{"formula": "BaPbTi2O6", "sg": "Amm2, #38", "xc": "PBEsol", "electron effective mass [m_0]": 0.75}
{"formula": "Cd2ZnCl6", "sg": "P-3m1, #164", "case": "+4.5% uniaxial deformation along [11-20]", "xc": "PET-MAD-S 1.6+D3(BJ) (machine-learned potential)", "elastic strain energy [meV atom⁻¹]": 5.652, "σ_uniaxial (tensile > 0) [GPa]": 1.622}
{"formula": "Zr6FeTe2", "sg": "P-62m, #189", "case": "+1.5% (0001) biaxial strain", "xc": "PBE", "density of states within about 0.2 eV of the Fermi energy [states/eV per atom]": 0.744, "elastic strain energy [meV atom⁻¹]": 5.959, "average in-plane normal stress (+ tensile, − compressive) [GPa]": 3.072}
{"formula": "Na2AlBC2", "sg": "P-6m2, #187", "case": "at a pressure of 2 GPa", "xc": "LDA", "remark": "doubtful", "wavenumber of the lowest-lying optical phonon at the Brillouin zone centre (negative if imaginary) [1/cm]": 126.9}
{"formula": "C15 ZrW2", "case": "-2.4% (001) biaxial strain", "xc": "PW91", "wavenumber of the lowest-lying optical phonon at the Brillouin zone centre (negative if imaginary) [1/cm]": 132.6}
{"formula": "cubic perovskite CaHfO3", "sg": "Pm-3m, #221", "case": "at a pressure of 9 GPa", "xc": "PBEsol", "cell volume per atom [Å^3/atom]": 13}
{"formula": "GaP", "sg": "P-6m2, #187", "xc": "r2SCAN", "density of states within about 0.2 eV of the Fermi energy [states/eV per atom]": 0.334, "Fermi velocity averaged over the Fermi surface [10⁵ m/s]": 11.52, "relative energy vs. the wurtzite polymorph [meV atom⁻¹]": 625.8}
{"formula": "Bi2FeAlSe6", "sg": "R3, #146", "xc": "rSCAN", "remark": "doubtful: it includes the strain energy of another functional's geometry", "formation energy from the elements [eV atom⁻¹]": -0.4}